Computed values

* Sr2PbNbO6 (P2_1/c, No. 14): r2SCAN spin polarization of the current (negative for minority spin) 0.00 %, smallest principal plasma frequency 2.42 eV, intraband plasma frequency maximised over crystal directions 2.51 eV, ρλ figure of merit 34.3 10⁻¹⁶ Ω m², ρλ along the best axis 33.2 10⁻¹⁶ Ω m², ρλ figure of merit along the least favorable axis 36.2 10⁻¹⁶ Ω m²
* Ba6CoSc2Ta3O18 (P-3m1, No. 164): r²SCAN+rVV10 total magnetic moment per atom 0.0 μ_B/atom
* ZrAt2 (P6_3/mmc, No. 194), temperature: 300: Boltzmann equation in r²SCAN+D4 κl,avg (300 K, phonon BTE, r2SCAN) 6.41 W/m-K, worst-direction phonon thermal conductivity kph at 300 K (Boltzmann transport, r2SCAN) 0.77 W/m-K, r2SCAN Boltzmann-transport lattice thermal conductivity anisotropy (highest/lowest direction) at 300 K 11.99, mean fractional phonon linewidth at T = 300 K from r²SCAN Boltzmann transport calculations 1.25 %, r2SCAN BTE coherent share of κ_lat at 300 K 0.32 %
* MgBeMn2Ga4Mo3O16 (P3m1, No. 156): HSE06 computed bandgap 2.4 eV
* Nb2Ni (Fmmm), (115) surface, no spin: r2SCAN workfunction 4.2 eV
* SrSn2As2 (R-3m, No. 166): r2SCAN computed bandgap 0.0 eV
* CsNbMoTe4 (Pbcm, No. 57), temperature: 300: r2SCAN lattice thermal conductivity along the most conductive direction at 300 K (BTE, r2SCAN) 2.86 W/m-K, average lattice thermal conductivity κL at 300 K without isotope scattering (Boltzmann transport equation, r2SCAN) 2.05 W/m-K, four-phonon scattering rate of heat-carrying phonons normalized to their total rate at 300 K (Boltzmann equation, r2SCAN functional) 8.0 %, Λ50 at 300 K (phonon BTE, r2SCAN) 24.4 nm, κ_lat along the a axis at 300 K from the phonon Boltzmann equation in r2SCAN 2.86 W/m-K, κph(300 K) parallel to b from the Peierls–Boltzmann equation at the r²SCAN level 0.52 W/m-K
* NbON (niobium oxynitride) (Pca2_1, No. 29): r2SCAN mass density 6.49 g/cm³, energy above the convex hull of competing phases 48 meV atom⁻¹, atomisation energy per atom 6.63 eV/atom
* V2O (P4_2/mnm, No. 136): r2SCAN maximum atomic magnetic moment μ_max 1.18 μ_B, μ0M 0.00 T, Fermi-level spin polarization magnitude 0.00 %, E(lowest non-FM order) − E(FM) -50 meV per magnetic atom
* Pr4W8Si8C3 (P4/mmm), (001) surface, another cut: r2SCAN surface energy σ 1.7 J/m2
* Li6TaSe4Br3 (R3, No. 146), temperature: 300: HSE06 largest eigenvalue of the κl tensor at 300 K (HSE06 + BTE) 2.35 W/m-K, average lattice thermal conductivity without isotope scattering at 300 K from the Boltzmann transport equation using HSE06 2.37 W/m-K, 4-phonon to total scattering rate ratio τ_4ph⁻¹/τ_tot⁻¹ for heat-carrying modes at 300 K (HSE06) 20 %, phonon mean free path at 50% cumulative lattice thermal conductivity at 300 K (BTE, HSE06) 48.6 nm, κL along a at 300 K (HSE06, BTE) 2.35 W/m-K, HSE06 phonon thermal conductivity in the b direction at 300 K from Boltzmann transport theory 2.35 W/m-K
* Nb7Bi (Pm-3, No. 200), (210) surface plane: r2SCAN workfunction 4.0 eV
* MnTiO4 (Cmmm, No. 65), wavelength: 193: HSE06 with independent particles optical absorption coefficient at 193 nm (HSE06 bands) 106.72 per μm, independent-particle optical dielectric constant from the HSE06 band structure 6.28
* LaBiO4 (C2/c), (021) surface: r2SCAN surface energy σ 0.7 J/m2
* Sc3Si2B4 (P-62m, No. 189): r²SCAN+rVV10 mass density 3.61 g/cm³, energy above the convex hull of competing phases 11 meV atom⁻¹, atomisation energy per atom 6.07 eV/atom, DOS at EF 0.20 per eV per atom
* ScZr2Pd (Cmcm): r2SCAN mass density 6.57 g/cm³, energy above the convex hull of competing phases 79 meV atom⁻¹, atomisation energy per atom 5.25 eV/atom, DOS at EF 0.82 per eV per atom
* Cs4Na4Sb (I4/m, No. 87): r2SCAN formation energy from the elements -0.1 eV/atom
* Ag2CdSiTeS3 (Cm, No. 8): r2SCAN atomic volume 24 Å^3/atom
* tetragonal dimolybdenum boride (I4/mcm, No. 140), (312) surface plane: r2SCAN surface energy σ 3.2 J/m2
* CaMgMn2O4 (Pmn21): HSEsol total magnetic moment per atom 0.0 μ_B/atom
* YN (yttrium mononitride) (P6_3/mmc, No. 194): r2SCAN total magnetic moment per atom 0.0 μ_B/atom
* Sb2SiO5 (Cmc21): r²SCANh computed bandgap 4.4 eV
* Gd2O2Te (gadolinium oxytelluride) (I4/mmm, No. 139): HSE06 computed minimum direct band gap 2.33 eV, computed Eg (with SOC) 1.96 eV
* LiCaCuGeS4 (Pc, No. 7): r2SCAN total magnetic moment per atom 0.0 μ_B/atom